crystal & system & functional & remark & shift of the vacuum level by the adsorbate (relative to the adsorbate-free surface) [eV] \\
\hline
bare non-crystalline Al$_{2}$O$_{3}$ & intact adsorbed pyridine, 0.90 nm⁻² coverage & r2SCAN on r2SCAN+rVV10 geometries & one small patch, and a learned potential made the glass; a bond of the surface opens & -1.71 \\